Simulation summary

r2SCAN+rVV10 gives MgAl2Se2S2 in R-3m a mean on site force constant (Mg) of 88 N/m, a mean on site force constant (Al) of 187 N/m, a mean on site force constant (Se) of 137 N/m and a mean on site force constant (S) of 145 N/m.
r2SCAN meta-GGA gives rhombohedral ordered Cd$_{0.2}$Zn$_{0.8}$Se in #160 a volume of 23.9 Å³/atom.
r2SCAN+rVV10 predicts that monoclinic CrGeS$_{3}$ in #11 (at 600 K) has a lattice thermal conductivity within one 100 nm grain (a) of 3.2 W/(m K), a lattice thermal conductivity within one 100 nm grain (b) of 5.2 W/(m K) and a lattice thermal conductivity within one 100 nm grain (c) of 0.41 W/(m K).
r2SCAN+U gives trigonal ZnMnAsO$_{6}$ in #163 a mean on site force constant (Zn) of 84 N/m, a mean on site force constant (Mn) of 392 N/m, a mean on site force constant (As) of 347 N/m and a mean on site force constant (O) of 231 N/m.
HSE06 with spin–orbit coupling gives p-type conduction in monoclinic Lu$_{2}$MoO$_{6}$ in #15 a Seebeck coefficient at 300 K (doping 1e+18 per cm³) of 656 μV/K, a Seebeck coefficient at 300 K (doping 1e+19 per cm³) of 457 μV/K, a Seebeck coefficient at 300 K (doping 1e+20 per cm³) of 256 μV/K and a Seebeck coefficient at 300 K (doping 1e+21 per cm³) of 38 μV/K.
r2SCAN+rVV10 predicts that orthorhombic Cd$_{2}$SnAs$_{4}$ in #62 (at 300 K) has a lattice thermal conductivity of 2.6 W/(m K), an isotopically pure lattice thermal conductivity of 2.7 W/(m K), a lattice thermal conductivity in 100 nm grains of 1.4 W/(m K), a lattice thermal diffusivity of 1.7 mm²/s, an isochoric heat capacity of 1.53 MJ/(m³ K) and a heat capacity weighted anharmonic linewidth percent of frequency of 1.8.
r2SCAN+rVV10 gives hexagonal LaHBr$_{2}$ in #194 a mean on site force constant (La) of 163 N/m, a mean on site force constant (H) of 55 N/m and a mean on site force constant (Br) of 62 N/m.
r2SCAN+rVV10 predicts that triclinic H$_{9}$Si$_{3}$N in #2 has an isochoric specific heat at 298 K of 1.31 J/(g K).